Within r2SCAN meta-GGA, the CdZnMnTe<sub>3</sub>(001) surface (space group Imm2) (alternative termination) (remark: may be polar) is found to have a surface energy σ of 1.2 J m⁻².

Within r2SCAN meta-GGA, the Fe<sub>4</sub>Ni<sub>5</sub>Zn(111) surface (space group Pmmm) is found to have a surface energy σ of 2.3 J m⁻².